Computed values

Task: estimate the PBEsol+D3 result for a sheet of Bi2Te3.
Answer: valence band maximum below the vacuum level 5.38 eV

Task: estimate the GGA-PBEsol result for a two-dimensional (2D) nanosheet of GaS.
Answer: valence band maximum below the vacuum level 6.27 eV

Task: estimate the GGA-PBEsol result for a two-dimensional (2D) nanosheet of Mo2SSe3 (uniaxial Δa/a0 = +1.5%, with a the shortest lattice vector) (remark: doubtful).
Answer: valence band maximum below the vacuum level 5.36 eV

Task: estimate the GGA-PBE result for a two-dimensional (2D) nanosheet of PbO (uniaxial Δa/a0 = +0.5%, with a the shortest lattice vector).
Answer: valence band maximum below the vacuum level 4.52 eV

Q: What does GGA-PBEsol give for a two-dimensional (2D) nanosheet of WSeTe (in-plane strain: +4.5%, biaxial) (remark: doubtful)?
A: The valence band maximum below the vacuum level is 4.70 eV.

Q: What does GGA-PBE give for a two-dimensional (2D) nanosheet of SnTe (uniaxially strained in-plane by +0.75%, normal to a shortest lattice vector) (remark: doubtful: the k-points may have missed a band edge, or a crossing of bands)?
A: The valence band maximum below the vacuum level is 4.13 eV.

Q: What does GGA-PBE give for a two-dimensional (2D) nanosheet of InS (at the lattice parameters of InSe)?
A: The valence band maximum below the vacuum level is 5.69 eV.

Q: What does HSE06@PBE give for a sheet of SnSe (-1% biaxial strain in its plane)?
A: The valence band maximum below the vacuum level is 4.47 eV.